Calculated properties

## hydroxylated m-HfO₂(1̄11) (2.3 terminal OH nm⁻², 2.3 bridging OH nm⁻²), reaction O-Ta(NMe2)4* + H2O → O-Ta(NMe2)3(OH)* + HNMe2 (co-reactant's ligand exchange; following O-H* + Ta(NMe2)5 → O-Ta(NMe2)4* + HNMe2; the grafted Ta is bonded to one O and one OH of the surface), slab model with a 1.31 nm² lateral cell
ωB97M-V//r²SCAN+rVV10 results
remark: not checked against measurements
adsorption energy before reaction, E(adsorbed) − E(separated): -1.07 eV
net reaction energy including product desorption, from separated reactants to separated products: -1.12 eV
reaction energy from separated reactants to separated products, best site found: -1.47 eV
reaction energy from separated reactants to adsorbed products, before desorption: -0.42 eV

## hydrogen-covered germanium (111) surface, reaction SnCl2(g) + H* → SnHCl2* (insertion in a surface bond) at a surface Ge atom, slab model with a 1.25 nm² lateral cell
rev-vdW-DF2//r²SCAN+rVV10 results
remark: not checked against measurements
adsorption energy before reaction, E(adsorbed) − E(separated): -0.49 eV
reaction energy with the separated reactants as the zero of energy, to the product: -0.42 eV

## bare GaAs(110), reaction TiCl4 → TiCl3* + Cl* (dissociative adsorption), 1.35 nm² cell
RPBE//r²SCAN+rVV10 results
remark: not checked against measurements
adsorption energy before reaction, E(adsorbed) − E(separated): 0.43 eV
reaction energy with the separated reactants as the zero of energy, to the product: 0.36 eV

## (111) surface of silicon with one F atop every top-layer Si atom, etch step ClF(g) → Cl (on the site's own Si) + F (on the site's own Si), with the surface's Si-Si (the named bond) and Si-F parted, and Si-F formed (the first reaction of ClF near the Si-Si back bond of (*Si)3SiF), periodic surface cell, 1.15 nm² in area
HSE06-D3(BJ)//r²SCAN+rVV10 with a CCSD(T) cluster correction results
remark: not checked against measurements
E_ads of the reactant prior to reaction (more negative = stronger binding): -0.08 eV
reaction energy with the separated reactants as the zero of energy: -3.86 eV

## amorphous form of AlOF, ligand transfer F* + AlH(CH3)2 → H* + AlF(CH3)2, which hands H to a top Al atom (originally bonded to 4 F and 2 O), periodic surface cell, 1.39 nm² in area
rev-vdW-DF2//r²SCAN+rVV10 results
remark: not checked against measurements; one site of one small amorphous model; the starting site has a lower form
E_ads of the reactant prior to reaction (more negative = stronger binding): -1.68 eV
reaction energy from the separated reactants to the adsorbed products, before desorption: -1.44 eV
reaction energy from the separated reactants to the separated products, in the surface's lowest form found: -0.02 eV

## GaF3(01-12) at its fivefold site, ligand transfer F* + BCl3 → Cl* + BFCl2, which hands Cl to a top Ga atom (originally bonded to 5 F; already with 1 Cl in place of as many F), 2.01 nm² cell
ωB97M-V//r²SCAN+rVV10 results
remark: not checked against measurements
E_ads of the reactant prior to reaction (more negative = stronger binding): -1.18 eV

## hydroxylated rutile SnO2(110), with 4.7 terminal OH and 4.7 bridging OH per nm², etch step *Sn + *OH + HBr(g) → *Sn-Br + H2O(g) (HBr turning OH into H2O), simulation box with 1.29 nm² in-plane area
HSE06-D3(BJ)//r²SCAN+rVV10 results
remark: not checked against measurements; sensitive to the slab's thickness
E_ads = E(surface + reactant) − E(surface) − E(reactant): -0.35 eV
reaction energy ΔE_r (free reactants → free products): -0.68 eV
reaction energy from separated reactants to adsorbed products: -1.06 eV
desorption energy E_des of the volatile product: 0.38 eV

## ZnF₂(110), ligand transfer F* + SOCl2 → Cl* + SOFCl, which hands Cl to a top Zn atom (originally bonded to 5 F), periodic surface cell, 1.65 nm² in area
ωB97M-V//r²SCAN+rVV10 results
remark: not checked against measurements
E_ads of the reactant prior to reaction (more negative = stronger binding): -0.97 eV
reaction energy ΔE = E(separated products) − E(separated reactants): -0.27 eV
reaction energy from the separated reactants to the adsorbed products, before desorption: -0.49 eV
desorption energy of the product molecule: 0.22 eV
reaction energy from the separated reactants to the separated products, in the surface's lowest form found: -0.45 eV